hydroxylated α-Al2O3(1-102), with 4.1 terminal OH and 4.1 bridging OH per nm², after replacing 5.8 OH per nm² by F, 1.22 nm² cell by r²SCAN+rVV10 (remark: a rebuilt layer, which a real surface needn't reach; the starting surface has a lower form) => Bader charge state (average net charge) of newly added F attached to 2 Al -0.90 e, mean length of the F-Al bonds formed by added F with Al coordination number 2 1.833 Å
gaseous MoO(OEt), name: ethoxooxomolybdenum by G0W0@ωB97X-D3(BJ)//ωB97X-D3(BJ) (remark: not checked against measurements) => electron binding energy of occupied level 19, numbered downward from the highest with degenerate levels taken together 30.6 eV
amorphous indium gallium zinc oxide with an atomic ratio of In:Ga:Zn = 2:1:3, O atom (of a hydroxyl; neighbours Zn at 1.99 Å (which has 4 O), Zn at 2.13 Å (4 O), Zn at 2.16 Å (5 O); H at 0.987 Å; 0.99 Å from the defect) at interstitial H (charge +1; as a hydroxyl; nearest metals Zn at 2.3 Å, Zn at 2.5 Å, Zn at 2.5 Å, Zn at 2.6 Å and Ga at 2.8 Å) by LAK with a full core hole on r²SCAN geometries (remark: such values missed their lab check; a learned potential made the glass) => O K-edge XAS onset shift vs. the same atom in the defect-free structure 1.98 eV, ΔE_centroid (O K-edge XAS, relative to the same atom without the defect) 0.87 eV
B diffusion in bulk W by RPBE (remark: the same calculation in r2SCAN missed its lab check) => relative energy of substitutional B, referenced to the most stable B state there 0.55 eV, interstitial B energy relative to the most stable B site there 0.00 eV
HZO [Pc], Sr_{Hf}-Sr_{Hf} pair, polar orthorhombic phase, Hf and Zr in alternate (001) planes, charge -2, atom: Sr with 8 O at 2.23 to 2.73 Å, part of the defect by PBEsol ΔSCF on r²SCAN geometries (remark: such values missed their lab check, which had only other elements) => Sr 3d core-level shift with respect to Sr_Hf in the -2 charge state 0.06 eV
amorphous indium gallium zinc oxide with an atomic ratio of In:Ga:Zn = 3:1:1, In atom (bonded to 6 O; 3.73 Å from the defect) at an O vacancy holding two H (charge 0; as two H on metals; the missing O was bonded to 1 In and 2 Ga; nearest metals Ga at 2.0 Å, Ga at 2.2 Å, In at 2.7 Å, In at 3.4 Å and In at 3.6 Å) by LAK on r²SCAN geometries (remark: such values missed their lab check, which had only other elements; a learned potential made the glass) => C_Q(¹¹⁵In) -216 MHz
glassy Ga2O3, one N2 molecule, deepest energy well in a single cell, centered 2.19 Å from the closest atom of the undisturbed matrix, with a closest contact of 2.51 Å between N and O by r²SCAN+rVV10 (remark: not checked against measurements; a learned potential made the glass; bonds of the glass change) => gas insertion energy E_ins (w.r.t. the free gas, negative for binding) 0.94 eV, solution-energy zero-point correction ΔE_ZPE 0.06 eV
N_ad on ZrSi2(021) (Si termination), axes c < a < b, the most weakly bound atom of an adsorbed layer of 4.9 N atoms/nm² (3 per cell), with the others left on the surface, most stable site by rev-vdW-DF2 => height of N relative to the top atomic plane of the clean surface 0.33 Å, minimum N–Si interatomic distance 1.77 Å, minimum N–Zr interatomic distance 2.26 Å, minimum separation between this N and the remaining N adatoms 2.65 Å, Bader charge of the nitrogen atom -2.03 e
3C-silicon carbide, Cr_{Si}, 3C polytype, charge +1, spin 1/2, about D2d symmetry, nucleus: Si with 4 C at 1.88 to 1.89 Å, 4.36 Å from the atom with the most spin, mean of 4 alike by DD-PBE0 on HSE06 geometries (remark: the isotropic part lacks core polarization) => isotropic part of the ²⁹Si hyperfine tensor -0.87 MHz, axial spin-dipolar term b of the ²⁹Si A-tensor (A∥ = a_iso + 2b) -0.24 MHz
bixbyite indium oxide, Ga_{In}-Mo_{In} pair, minimum-energy configuration at every charge state by HSE06 (remark: the supercell may bias an open shell's anisotropy; not checked against measurements) => min eig(Pij), elastic dipole tensor, q = +1, EF − E_VBM = 0 (positive for expansion) -14.6 eV, middle principal elastic dipole moment at charge +1, Fermi level at VBM (sign convention: positive expands the crystal) -12.6 eV, largest principal elastic dipole component, q = +1, Fermi level referenced to and set at the VBM (positive sign for lattice dilation) -11.6 eV
amorphous SiO2 film with Mo(110) top and bottom electrodes and 1.8 × 10¹⁴ cm⁻² of extra oxygen, O atom (bonded to 1 Si at 1.66 Å and 3 Mo at 2.20 to 2.33 Å; 3.7 Å from the defect's centre; 1.7 Å into the amorphous SiO2 from the electrode's outer plane) at interstitial C (0.3 Å outside the electrode's outer plane) in a stack by PBEsol ΔSCF on r²SCAN geometries (remark: atoms' shifts narrowly missed their lab check; one small model of the interface; the stack has a lower, rebuilt form; the oxide's binding energies are probably too high) => O 1s CEBE (zero at EF, scale calibrated to one measured line) 531.95 eV
silver [Fm-3m], Sc_{Ag} by r²SCAN (remark: not checked against measurements) => E_sol(Sc) vs. bulk Sc -0.53 eV
polar orthorhombic (Pca21) HfO2 with Sc on 6.25% of the cation sites and H on 3.12% of the anion sites, stress-free, one quasi-random Hf30Sc2O62H2 cell, uniform polarization reversal with the polar and spacer layers swapping roles by r²SCAN+rVV10 (remark: not checked against measurements; another path to the same state is lower) => ferroelectric switching energy barrier 102.3 meV per formula unit
amorphous indium gallium zinc oxide with an atomic ratio of In:Ga:Zn = 3:2:1, O atom (bonded to 1 In and 2 Ga; 3.29 Å from the defect) at interstitial H (charge -1; as a hydroxyl; nearest metals In at 2.6 Å, In at 2.6 Å, Ga at 2.7 Å, In at 2.7 Å and Ga at 3.0 Å) by r²SCAN (remark: not checked against measurements; a learned potential made the glass; it may ionize in a larger cell; metals trap two of the electrons, and in HSE06 such forms are almost never as stable as charge +1; without the cell's charged background, about 0.2 eV higher per unit of positive charge; with the core hole its sign may differ) => initial-state chemical shift of the O 1s binding energy from its mean in the defect-free film 0.32 eV, O 1s binding energy shift in the initial-state approximation, relative to the same atom without the defect -0.07 eV
gas-phase dissociative electron attachment e⁻ + NbF5(NHMe2) → NbF4(NHMe2) + F⁻ by PBE0-D3(BJ)//ωB97X-D3(BJ) (remark: not checked against measurements) => thermodynamic threshold (T = 0 K) 2.08 eV
product complex for the gas-phase abstraction reaction MoI4 + SiCl3 → MoI3 + SiCl3I, quartet PES by ωB97X-D3(BJ) => Mo–I distance (bond broken in the reaction) 2.84 Å, Mo-I MBO (bond broken on reaction) 0.45, r(Si–I) for the bond made in the reaction 2.41 Å, Mayer bond order of the new Si–I bond made by the reaction 1.10